With r²SCAN, we obtain for HfPdZn (space group P4/mmm) a states at the Fermi level per eV per atom of its element (Hf 5d) of 0.57, a states at the Fermi level per eV per atom of its element (Pd 4d) of 0.070 and a states at the Fermi level per eV per atom of its element (Zn 3d) of 0.009.
With r²SCAN, we obtain for Y<sub>2</sub>PtSe (space group Cmcm) a states at the Fermi level per eV per atom of its element (Y 4d) of 0.87, a states at the Fermi level per eV per atom of its element (Pt 5d) of 0.15 and a states at the Fermi level per eV per atom of its element (Se 4p) of 0.077.
Calculations on Pu<sub>2</sub>Ir<sub>3</sub>Zn (space group R-3m) with r²SCAN yield a states at the Fermi level per eV per atom of its element (Pu 6d) of 0.38, a states at the Fermi level per eV per atom of its element (Pu 5f) of 2.23, a states at the Fermi level per eV per atom of its element (Ir 5d) of 0.54 and a states at the Fermi level per eV per atom of its element (Zn 3d) of 0.027.
With r²SCAN, we obtain for Ca2InBiN (space group P4/mmm) a states at the Fermi level per eV per atom of its element (Ca 3d) of 0.065, a states at the Fermi level per eV per atom of its element (In 5s) of 0.19, a states at the Fermi level per eV per atom of its element (In 5p) of 0.15, a states at the Fermi level per eV per atom of its element (Bi 6s) of 0.019, a states at the Fermi level per eV per atom of its element (Bi 6p) of 0.13 and a states at the Fermi level per eV per atom of its element (N 2p) of 0.12.
With r2SCAN+rVV10, we obtain for Ba4AgBi8 (space group Pmm2) a states at the Fermi level per eV per atom of its element (Ba 5d) of 0.16, a states at the Fermi level per eV per atom of its element (Ag 4d) of 0.057, a states at the Fermi level per eV per atom of its element (Bi 6s) of 0.022 and a states at the Fermi level per eV per atom of its element (Bi 6p) of 0.36.
Calculations on YFeCoSi<sub>2</sub> (space group I-4m2) with r²SCAN yield a states at the Fermi level per eV per atom of its element (Y 4d) of 0.43, a states at the Fermi level per eV per atom of its element (Fe 3d) of 0.75, a states at the Fermi level per eV per atom of its element (Co 3d) of 0.41 and a states at the Fermi level per eV per atom of its element (Si 3p) of 0.13.
Calculations on Ba<sub>2</sub>CdGa<sub>7</sub> (space group P-4m2) with r²SCAN yield a states at the Fermi level per eV per atom of its element (Ba 5d) of 0.28, a states at the Fermi level per eV per atom of its element (Cd 4d) of 0.015, a states at the Fermi level per eV per atom of its element (Ga 4s) of 0.045 and a states at the Fermi level per eV per atom of its element (Ga 4p) of 0.28.
With r2SCAN+rVV10, we obtain for La<sub>2</sub>MgGaSe<sub>5</sub> (space group Cmc2<sub>1</sub>) a states at the Fermi level per eV per atom of its element (La 5d) of 0.48, a states at the Fermi level per eV per atom of its element (La 4f) of 0.16, a states at the Fermi level per eV per atom of its element (Ga 4s) of 0.19, a states at the Fermi level per eV per atom of its element (Ga 4p) of 0.086 and a states at the Fermi level per eV per atom of its element (Se 4p) of 0.053.
Calculations on CuZnSe<sub>2</sub> (space group Cm) with r²SCAN yield a states at the Fermi level per eV per atom of its element (Cu 3d) of 0.65, a states at the Fermi level per eV per atom of its element (Zn 3d) of 0.025 and a states at the Fermi level per eV per atom of its element (Se 4p) of 0.66.
Calculations on LaNiPdSnSb (space group P4/nmm) with r²SCAN yield a states at the Fermi level per eV per atom of its element (Sb 5s) of 0.020 and a states at the Fermi level per eV per atom of its element (Sb 5p) of 0.31.
With r²SCAN, we obtain for Ti<sub>5</sub>InBi<sub>2</sub> (space group I4/mcm) a states at the Fermi level per eV per atom of its element (Ti 3d) of 1.20, a states at the Fermi level per eV per atom of its element (In 5s) of 0.003, a states at the Fermi level per eV per atom of its element (In 5p) of 0.11, a states at the Fermi level per eV per atom of its element (Bi 6s) of 0.007 and a states at the Fermi level per eV per atom of its element (Bi 6p) of 0.052.
With r2SCAN+rVV10, we obtain for ZrTaSe4 (space group P2/m) a states at the Fermi level per eV per atom of its element (Zr 4d) of 0.52, a states at the Fermi level per eV per atom of its element (Ta 5d) of 0.98 and a states at the Fermi level per eV per atom of its element (Se 4p) of 0.13.
With r²SCAN, we obtain for La<sub>2</sub>Al<sub>3</sub>Si<sub>4</sub> (space group Cmce) a states at the Fermi level per eV per atom of its element (La 5d) of 0.44, a states at the Fermi level per eV per atom of its element (La 4f) of 0.11, a states at the Fermi level per eV per atom of its element (Al 3p) of 0.13 and a states at the Fermi level per eV per atom of its element (Si 3p) of 0.17.
With r²SCAN, we obtain for YCr<sub>6</sub>Si<sub>6</sub> (space group Amm2) a states at the Fermi level per eV per atom of its element (Y 4d) of 0.23, a states at the Fermi level per eV per atom of its element (Cr 3d) of 0.68 and a states at the Fermi level per eV per atom of its element (Si 3p) of 0.13.
With r²SCAN, we obtain for Nb<sub>6</sub>WMn (space group I4/mmm) a states at the Fermi level per eV per atom of its element (Nb 4d) of 0.83, a states at the Fermi level per eV per atom of its element (W 5d) of 0.62 and a states at the Fermi level per eV per atom of its element (Mn 3d) of 1.10.
With r²SCAN, we obtain for Zr<sub>4</sub>SiAs (space group P4/mcc) a states at the Fermi level per eV per atom of its element (Zr 4d) of 0.41, a states at the Fermi level per eV per atom of its element (Si 3p) of 0.065, a states at the Fermi level per eV per atom of its element (As 4s) of 0.007 and a states at the Fermi level per eV per atom of its element (As 4p) of 0.073.
With r2SCAN+rVV10, we obtain for La<sub>6</sub>GeSb<sub>2</sub>S<sub>3</sub> (space group C2/m) a states at the Fermi level per eV per atom of its element (La 5d) of 0.53, a states at the Fermi level per eV per atom of its element (La 4f) of 0.085, a states at the Fermi level per eV per atom of its element (Ge 4s) of 0.001, a states at the Fermi level per eV per atom of its element (Ge 4p) of 0.15, a states at the Fermi level per eV per atom of its element (Sb 5s) of 0.001 and a states at the Fermi level per eV per atom of its element (Sb 5p) of 0.10.
With r²SCAN, we obtain for Ca<sub>2</sub>LaCo<sub>4</sub>Ga<sub>2</sub> (space group C2/m) a states at the Fermi level per eV per atom of its element (Ca 3d) of 0.23, a states at the Fermi level per eV per atom of its element (La 5d) of 0.63, a states at the Fermi level per eV per atom of its element (La 4f) of 0.060, a states at the Fermi level per eV per atom of its element (Co 3d) of 0.46, a states at the Fermi level per eV per atom of its element (Ga 4s) of 0.023 and a states at the Fermi level per eV per atom of its element (Ga 4p) of 0.49.
With r²SCAN, we obtain for NbPd<sub>14</sub>Zn (space group P4/mmm) a states at the Fermi level per eV per atom of its element (Nb 4d) of 0.72, a states at the Fermi level per eV per atom of its element (Pd 4d) of 0.80 and a states at the Fermi level per eV per atom of its element (Zn 3d) of 0.011.
With r²SCAN, we obtain for LiLa<sub>2</sub>Ge<sub>4</sub>Si<sub>2</sub> (space group Cmmm) a states at the Fermi level per eV per atom of its element (La 5d) of 0.27, a states at the Fermi level per eV per atom of its element (La 4f) of 0.069, a states at the Fermi level per eV per atom of its element (Ge 4s) of 0.027, a states at the Fermi level per eV per atom of its element (Ge 4p) of 0.30 and a states at the Fermi level per eV per atom of its element (Si 3p) of 0.18.
Calculations on IrBi4 (space group I41/a) with r2SCAN+rVV10 yield a states at the Fermi level per eV per atom of its element (Ir 5d) of 0.34, a states at the Fermi level per eV per atom of its element (Bi 6s) of 0.033 and a states at the Fermi level per eV per atom of its element (Bi 6p) of 0.32.
Calculations on PdZn2 (space group C2/c) with r²SCAN yield a states at the Fermi level per eV per atom of its element (Pd 4d) of 0.15 and a states at the Fermi level per eV per atom of its element (Zn 3d) of 0.005.
With r²SCAN, we obtain for CaAgSn (space group Imm2) a states at the Fermi level per eV per atom of its element (Ca 3d) of 0.20, a states at the Fermi level per eV per atom of its element (Ag 4d) of 0.051, a states at the Fermi level per eV per atom of its element (Sn 5s) of 0.012 and a states at the Fermi level per eV per atom of its element (Sn 5p) of 0.43.
Calculations on ordered ZnGa<sub>0.5</sub>Al<sub>1.5</sub> (space group P6<sub>3</sub>/mmc) with r²SCAN yield a states at the Fermi level per eV per atom of its element (Zn 3d) of 0.012, a states at the Fermi level per eV per atom of its element (Ga 4s) of 0.11, a states at the Fermi level per eV per atom of its element (Ga 4p) of 0.25 and a states at the Fermi level per eV per atom of its element (Al 3p) of 0.24.
Calculations on Ta2S8At (space group I422) with r2SCAN+rVV10 yield a states at the Fermi level per eV per atom of its element (Ta 5d) of 0.15, a states at the Fermi level per eV per atom of its element (S 3p) of 0.029 and a states at the Fermi level per eV per atom of its element (At 6p) of 0.72.
Calculations on Sc<sub>4</sub>SbTe<sub>2</sub>Se (space group P2/m) with r²SCAN yield a states at the Fermi level per eV per atom of its element (Sc 3d) of 0.98, a states at the Fermi level per eV per atom of its element (Sb 5s) of 0.005, a states at the Fermi level per eV per atom of its element (Sb 5p) of 0.061, a states at the Fermi level per eV per atom of its element (Te 5s) of 0.004, a states at the Fermi level per eV per atom of its element (Te 5p) of 0.073 and a states at the Fermi level per eV per atom of its element (Se 4p) of 0.029.
Calculations on La<sub>4</sub>CoSb (space group P2<sub>1</sub>/m) with r²SCAN yield a states at the Fermi level per eV per atom of its element (La 5d) of 0.70, a states at the Fermi level per eV per atom of its element (La 4f) of 0.070, a states at the Fermi level per eV per atom of its element (Co 3d) of 0.31, a states at the Fermi level per eV per atom of its element (Sb 5s) of 0.015 and a states at the Fermi level per eV per atom of its element (Sb 5p) of 0.12.
With r2SCAN+rVV10, we obtain for La<sub>5</sub>As<sub>4</sub>Te (space group C2/m) a states at the Fermi level per eV per atom of its element (La 5d) of 0.37, a states at the Fermi level per eV per atom of its element (La 4f) of 0.047, a states at the Fermi level per eV per atom of its element (As 4s) of 0.001, a states at the Fermi level per eV per atom of its element (As 4p) of 0.058, a states at the Fermi level per eV per atom of its element (Te 5s) of 0.001 and a states at the Fermi level per eV per atom of its element (Te 5p) of 0.043.
Calculations on Zr2Ti3Rh (space group R-3m) with r²SCAN yield a states at the Fermi level per eV per atom of its element (Zr 4d) of 0.79, a states at the Fermi level per eV per atom of its element (Ti 3d) of 1.34 and a states at the Fermi level per eV per atom of its element (Rh 4d) of 0.16.
With r²SCAN, we obtain for YPd<sub>4</sub>CuGa<sub>2</sub> (space group R-3m) a states at the Fermi level per eV per atom of its element (Y 4d) of 0.62, a states at the Fermi level per eV per atom of its element (Pd 4d) of 0.24, a states at the Fermi level per eV per atom of its element (Cu 3d) of 0.19, a states at the Fermi level per eV per atom of its element (Ga 4s) of 0.070 and a states at the Fermi level per eV per atom of its element (Ga 4p) of 0.51.
Calculations on Ca2MnNi2 (space group C2/m) with r²SCAN yield a states at the Fermi level per eV per atom of its element (Ca 3d) of 0.30, a states at the Fermi level per eV per atom of its element (Mn 3d) of 0.30 and a states at the Fermi level per eV per atom of its element (Ni 3d) of 0.31.
Calculations on Sr<sub>2</sub>Pd<sub>3</sub>InGa<sub>4</sub> (space group P-4m2) with r²SCAN yield a states at the Fermi level per eV per atom of its element (Sr 4d) of 0.57, a states at the Fermi level per eV per atom of its element (Pd 4d) of 0.27, a states at the Fermi level per eV per atom of its element (In 5s) of 0.031, a states at the Fermi level per eV per atom of its element (In 5p) of 0.34, a states at the Fermi level per eV per atom of its element (Ga 4s) of 0.056 and a states at the Fermi level per eV per atom of its element (Ga 4p) of 0.66.